At the r2SCAN level, an O dangling bond (backed by one Ge) with F in place of the O near the interface of GeO2 on Ge(001) (model 2) (4.3 Å from interface 2 on the amorphous GeO2 side) (remark: one site in one model; shallow levels aren't counted) shows a charge state stable for all Fermi levels in the Ge band gap of 0.00 e.